an isolated pair of neutral He and Kr atoms (lowest electronic state found, relative to the separate atoms) was studied in scalar-relativistic MP2 (remark: the same calculation in r2SCAN missed its lab check on noble gases' repulsion below 80 eV), where its potential energy of interaction with the atoms 2.4 Å apart equals 0.207 eV, its potential energy of interaction with the atoms 2.6 Å apart equals 0.089 eV, its potential energy of interaction with the atoms 2.8 Å apart equals 0.035 eV and its potential energy of interaction with the atoms 3 Å apart equals 0.011 eV.

the In–I pair (neutral atoms, isolated) (lowest-energy state found, with respect to the isolated atoms) was studied in scalar-relativistic Hartree-Fock (remark: not checked against measurements), where its potential energy of interaction with the atoms 0.8 Å apart equals 755.6 eV, its potential energy of interaction with the atoms 0.9 Å apart equals 484.9 eV, its potential energy of interaction with the atoms 1 Å apart equals 307.9 eV, its potential energy of interaction with the atoms 1.1 Å apart equals 197.1 eV, its potential energy of interaction with the atoms 1.2 Å apart equals 128.3 eV and its potential energy of interaction with the atoms 1.3 Å apart equals 85.01 eV.

Within scalar-relativistic LDA, the Cu–Lu pair (neutral atoms, isolated) (lowest-energy state found, with respect to the isolated atoms) (remark: not checked against measurements) is found to have a potential energy of interaction with the atoms 0.35 Å apart of 7343.2 eV, a potential energy of interaction with the atoms 0.4 Å apart of 4930.8 eV, a potential energy of interaction with the atoms 0.45 Å apart of 3422.8 eV, a potential energy of interaction with the atoms 0.5 Å apart of 2444.0 eV, a potential energy of interaction with the atoms 0.6 Å apart of 1307.2 eV and a potential energy of interaction with the atoms 0.7 Å apart of 707.7 eV.

an isolated pair of neutral Au and Tl atoms (lowest electronic state found, relative to the separate atoms) was studied in scalar-relativistic r2SCAN (remark: not checked against measurements; lacks spin-orbit coupling, which matters here), where its potential energy of interaction with the atoms 2 Å apart equals 1.775 eV, its potential energy of interaction with the atoms 2.2 Å apart equals -1.556 eV and its potential energy of interaction with the atoms 2.4 Å apart equals -2.798 eV.